DFT results

With r2SCAN ΔSCF, we obtain for the nearest metal to an H on metal at an O vacancy holding two H (charge +2) in Ga-Zn-O in the amorphous phase (Ga:Zn at. ratio 2:1) (remark: not checked against measurements; a learned potential made the glass; most sites include a lasting rearrangement of the glass) a 1σ spread of the Ga 2p core-level binding-energy shift over 7 sites where that atom is Ga of 0.30 eV.